DFT results

MACE-MPA-0 (machine-learned potential) run on LaZrPd₆ (P4/mmm) finished: C44 = 60.74 GPa, Voigt-Reuss-Hill Poisson ratio ν_VRH = 0.322, polycrystalline longitudinal elastic wave velocity vl = 4.745 km s⁻¹, transverse wave speed cT in a polycrystalline solid = 2.432 km s⁻¹, Debye temperature derived from elastic moduli = 311.1 K
DFT-HSE06 run on Rb₂Ag₂ZrSe₄ (C222), at 1 GPa finished: calculated E_gap = 2.6 eV
vdW-DF2 run on Cu₂CoGaSe₄ (Fmm2), spins parallel finished: DOS within ~0.4 eV of EF = 0.480 states/eV per atom, degree of spin polarisation around EF = 8.93 %, maximum local spin moment = 1.754 Bohr magnetons
DFT-r2SCAN run on silver(III) oxide (Fdd2), +3.38% shear strain between [010] and [001] finished: strain energy Es = 2.406 meV/atom, shearing stress = 1.821 GPa
PET-OMat-S (machine-learned potential) run on MoCr₄Zn (F4̄3m) finished: lowest zone-center optical phonon frequency (negative if imaginary) = 170.4 cm⁻¹
SevenNet-0 (machine-learned potential) run on CsH3Cu2S2O10 (C2/m) finished: Hill-averaged shear modulus GH = 12.39 GPa, Young's modulus E in the Hill approximation = 30.84 GPa, Voigt-Reuss-Hill Poisson ratio ν_VRH = 0.245, polycrystalline longitudinal elastic wave velocity vl = 3.333 km s⁻¹, transverse wave speed cT in a polycrystalline solid = 1.937 km s⁻¹, Debye temperature derived from elastic moduli = 268.0 K
DFT-PBEsol run on CaZnAsH (R3̄m) finished: effective mass of electrons = 0.46 m_e
MACE-MPA-0 (machine-learned potential) run on Y2Ni3AlGe4 (P-4m2) finished: bulk elastic modulus = 110 GPa
PET-OMAD-S (machine-learned potential) run on Sc₃TaSn₂ (P3̄m1) finished: mean atomic volume = 20 Å3/atom
DFT-r2SCAN run on HfZr₂Ni₄Ge₄ (Immm) finished: DOS within ~0.4 eV of EF = 0.404 states/eV per atom
SevenNet-0 (machine-learned potential) run on CeLaCd₃Pb₃ (P4̄m2) finished: lowest zone-center optical phonon frequency (negative if imaginary) = 37.87 cm⁻¹
DFT-PBEsol run on Sc3Ru2Fe (P4/mmm), at 12 GPa finished: unit-cell parameter a = 3.079 Å, unit-cell parameter c = 9.174 Å, volumetric mass density = 7.502 g/cc, average nearest-neighbor distance ⟨dNN⟩ = 2.652 Å, Sc-site bond distance averaged over the first neighbor shell = 2.795 Å
TPSS run on Ag2As2S7 (C2/m), on the lattice of Ag2P2S7 finished: DOS within ~0.4 eV of EF = 0.540 states/eV per atom
PET-OMAD-S (machine-learned potential) run on MgCd₈ (I4/mmm) (remark: without LO-TO splitting) finished: highest optical phonon frequency at Γ = 192 cm⁻¹
DFT-PBEsol run on Pd5Ag2S (I4mm) finished: formation energy = -0.1 eV atom⁻¹
DFT (LDA) run on PdNi₃ (Imm2), no spin (remark: doubtful: it includes the strain energy of another functional's geometry) finished: energy with respect to the ferromagnetically initialized state = 44.49 meV per Ni atom